FeCo5Ir6 (P2/m), 193Ir Mössbauer spectrum
functional: r2SCAN
average Mössbauer isomer shift (IS) referenced to iridium metal: 0.55 mm/s

Sc₈IrAu₂ (C2/m)
functional: r2SCAN
C46: 0.2 GPa